First-principles data

RuIrCo in P3m1 (at 8 GPa) was studied in PBEsol (remark: doubtful), where its magneto-crystalline anisotropy energy per atom (positive values indicate an easy axis) equals 0.155 meV/atom and its MCA energy density (+ easy axis, − easy plane) equals 1.999 MJ/m³.
KLiNb2O6 in Amm2 was studied in LDA (remark: doubtful: it includes the strain energy of another functional's geometry), where its formation enthalpy equals -2.84 eV/atom.
Within SevenNet-l3i5 (machine-learned potential), FeCu3 in I4/mmm is found to have a c44 of 78.55 GPa, a ν_H of 0.361, a longitudinal sound speed in the polycrystalline material of 4.702 km s⁻¹, a v_t (polycrystal) of 2.193 km s⁻¹ and a Θ_D (elastic) of 320.6 K.
Within r²SCAN, AlGa6P6As in R3m is found to have a directionally averaged hole effective mass (harmonic mean) of 0.272 m₀.
ordered SrTe0.75S0.25 in Pm-3m (uniaxial strain ∥ [001]: +2%) was studied in PET-OMat-S (machine-learned potential), where its volume per atom equals 36.2 Å³/atom.
Within PET-OMat-S (machine-learned potential), AgInSTe in R3m is found to have a lowest Γ-point phonon frequency excluding acoustic modes (imaginary reported as negative) of 27.34 cm^-1.
Ta3TeSe5 in Cm was studied in rVV10, where its formation enthalpy equals -0.66 eV/atom.
Within r²SCAN, ordered PbS0.5Te0.5 in Pmc2_1 is found to have a formation enthalpy of -0.51 eV/atom.
FeCoSi (iron cobalt silicide) in P3m1 was studied in PET-OMat-S (machine-learned potential), where its lowest Γ-point phonon frequency excluding acoustic modes (imaginary reported as negative) equals 175.2 cm^-1.
Within HSE06, Pb5SnS6 in P2/m is found to have a calculated E_g (direct) of 0.507 eV.
Within HSE06, InTaO4 in Cmcm (-0.8% biaxial strain in the (001) plane) is found to have a calculated E_g (direct) of 5.044 eV, a directionally averaged hole effective mass (harmonic mean) of 1.379 m₀, a ΔE vs. the undeformed cell of 1.068 meV/atom and an average in-plane stress (σ_xx + σ_yy)/2 (tensile > 0) of -1.414 GPa.
VMoNi8 intermetallic in Pmmm was studied in PBEsol, where its formation enthalpy equals -0.08 eV/atom.
C10H12As2O4 in P-1 was studied in rVV10, where its lowest Γ-point phonon frequency excluding acoustic modes (imaginary reported as negative) equals 50.46 cm^-1.
Within HLE17, BaSrCa2S8 in P422 is found to have a directionally averaged hole effective mass (harmonic mean) of 0.618 m₀.
Cr2Ir3Cu intermetallic in P4/mmm was studied in PBEsol, where its volumetric mass density equals 16.12 g cm⁻³, its avg. NN distance r_NN equals 2.568 Å, its a equals 2.671 Å, its c equals 10.75 Å and its Ir-site bond length averaged over the 12 nearest neighbours equals 2.626 Å.
36H-carborundum in P3m1 (+4.5% strain along [0001], no Poisson relaxation) was studied in PBEsol, where its ΔE vs. the undeformed cell equals 33.18 meV/atom and its σ (uniaxial, tension positive) equals 21.98 GPa.